Calculated properties

Task: estimate the r2SCAN+rVV10 result for ZnBa2As2 in Ibam.
Answer: field gradient Vzz (Ba) -4.61 ×10²¹ V/m², field gradient's asymmetry (Ba) 0.78, quadrupole coupling size (Ba) 26.3 MHz, highest NQR line (Ba) 14.4 MHz, field gradient Vzz (Zn) 0.112 ×10²¹ V/m² and field gradient's asymmetry (Zn) 0.75

Q: What does DFT-r2SCAN give for Sc4Cu2Ga5 in P2/m?
A: The field gradient Vzz (Cu) is 5.38 ×10²¹ V/m², the field gradient's asymmetry (Cu) is 0.63, the quadrupole coupling size (Cu) is 28.6 MHz and the highest NQR line (Cu) is 15.2 MHz.

Task: estimate the DFT-r2SCAN result for Zn2AuLaGe in Imm2.
Answer: field gradient Vzz (La) 4.34 ×10²¹ V/m², field gradient's asymmetry (La) 0.11, quadrupole coupling size (La) 21.6 MHz, highest NQR line (La) 4.63 MHz, field gradient Vzz (Ge) 4.28 ×10²¹ V/m² and field gradient's asymmetry (Ge) 0.45

Q: What does DFT-r2SCAN give for AlGaSrBa in Amm2?
A: The field gradient Vzz (Ba) is -3.40 ×10²¹ V/m², the field gradient's asymmetry (Ba) is 0.86, the quadrupole coupling size (Ba) is 19.4 MHz, the highest NQR line (Ba) is 10.8 MHz, the field gradient Vzz (Sr) is 2.31 ×10²¹ V/m² and the field gradient's asymmetry (Sr) is 0.15.